crystal & symmetry & system & theory & remark & result \\
\hline
alpha-quartz SiO2 & P3221 & C on Si's site next to interstitial O, charge +1, spin 1/2, about C1 symmetry, nucleus: O with 1 O at 1.33 Å and 1 Si at 1.71 Å, 1.33 Å from the atom with the most spin & HSE & - & a_iso(¹⁷O) -25.4 MHz; b(¹⁷O) in A∥ = a + 2b -48.6 MHz; quadrupolar coupling constant χ of oxygen-17 -12.7 MHz; η_EFG 0.19; site spin magnetisation (Voronoi-cell integration) 0.254 electrons; l = 0 projected spin population in the atom's PAW sphere 0.004 electrons \\
m-HfO₂ & - & Au interstitial, charge +2, spin 1/2, about Ci symmetry, nucleus: O with 1 Au at 2.09 Å and 3 Hf at 2.13 to 2.26 Å, 2.09 Å from the atom with the most spin, mean of 2 alike & PBEsol on HSE06 geometries & this charge is never the stable one & a_iso(¹⁷O) -32.3 MHz; b(¹⁷O) in A∥ = a + 2b -22.0 MHz; quadrupolar coupling constant χ of oxygen-17 -5.29 MHz; site spin magnetisation (Voronoi-cell integration) 0.133 electrons \\
ZrHfO₄ & Pc, No. 7 & Hf-site vacancy, polar orthorhombic phase, Hf and Zr in alternate (001) planes, charge -1, spin 1/2, about C1 symmetry, nucleus: O with 1 O at 1.32 Å, 1 Hf at 2.26 Å and 1 Zr at 2.42 Å, 1.32 Å from the atom with the most spin & PBEsol on HSE06 geometries & the state is in doubt & a_iso(¹⁷O) -22.3 MHz; b(¹⁷O) in A∥ = a + 2b -57.0 MHz; quadrupolar coupling constant χ of oxygen-17 -13.3 MHz; site spin magnetisation (Voronoi-cell integration) 0.336 electrons \\
m-ZrO₂ & - & N interstitial, charge -2, spin 1/2, about C1 symmetry, nucleus: O with 3 Zr at 2.05 to 2.19 Å and 1 N at 2.20 Å, 2.2 Å from the atom with the most spin & PBEsol on HSE06 geometries & this charge is never the stable one & a_iso(¹⁷O) -32.0 MHz; b(¹⁷O) in A∥ = a + 2b -31.4 MHz; quadrupolar coupling constant χ of oxygen-17 1.12 MHz; site spin magnetisation (Voronoi-cell integration) 0.193 electrons \\
alpha-Al2O3 & R-3c & Zr on Al's site, charge -1, spin 1, about C3 symmetry, nucleus: O with 4 Al at 1.86 to 2.00 Å, 3.27 Å from the atom with the most spin, mean of 3 alike & PBEsol on HSE06 geometries & - & a_iso(¹⁷O) -3.77 MHz; b(¹⁷O) in A∥ = a + 2b -0.39 MHz; quadrupolar coupling constant χ of oxygen-17 1.95 MHz; site spin magnetisation (Voronoi-cell integration) 0.011 electrons \\